Computed values

Task: estimate the MACE-MPA-0 (machine-learned potential) result for Pd3Al2GaO6 in C2/m.
Answer: polycrystalline shear wave velocity 2.293 km/s and Θ_D (elastic) 343.2 K

Q: What does MACE-MPA-0 (machine-learned potential) give for Cd₂HgZnS₃Se in Pm, monoclinic?
A: The polycrystalline shear wave velocity is 1.736 km/s and the Θ_D (elastic) is 196.9 K.

Task: estimate the PET-OMat-S (machine-learned potential) result for TaTi₂Fe₃Co₃Si₃ in Imm2, orthorhombic.
Answer: polycrystalline shear wave velocity 3.457 km/s and Θ_D (elastic) 502.0 K

Task: estimate the PBEsol result for In₃GaN₂SbP in Cm, monoclinic.
Answer: polycrystalline shear wave velocity 2.236 km/s and Θ_D (elastic) 272.7 K

Q: What does PET-MAD-S 1.6 (machine-learned potential) give for Li₄Mg₃ZnAs₄ in P4̄3m, cubic?
A: The polycrystalline shear wave velocity is 3.509 km/s and the Θ_D (elastic) is 432.1 K.

Task: estimate the PBEsol result for CdPb3Se4 in Pm-3m.
Answer: polycrystalline shear wave velocity 1.868 km/s and Θ_D (elastic) 206.8 K

Task: estimate the PBEsol result for NbFe₄ in I4/mmm, tetragonal.
Answer: polycrystalline shear wave velocity 2.920 km/s and Θ_D (elastic) 423.7 K

Q: What does r²SCAN give for Nb3Rh in Fm-3m?
A: The polycrystalline shear wave velocity is 2.978 km/s and the Θ_D (elastic) is 388.7 K.

Task: estimate the PBEsol result for KRb3Br4F4 in Amm2.
Answer: polycrystalline shear wave velocity 1.480 km/s and Θ_D (elastic) 167.7 K

Task: estimate the PET-OMAD-S (machine-learned potential) result for BaSr₃Cl₄Br₄ in I4mm, tetragonal.
Answer: polycrystalline shear wave velocity 1.759 km/s and Θ_D (elastic) 187.1 K

Q: What does PET-OMat-S (machine-learned potential) give for Rb4SnPbAs4 in I222?
A: The polycrystalline shear wave velocity is 1.206 km/s and the Θ_D (elastic) is 118.6 K.

Task: estimate the PBEsol result for SrBa3S4 in Cmmm.
Answer: polycrystalline shear wave velocity 2.557 km/s and Θ_D (elastic) 270.4 K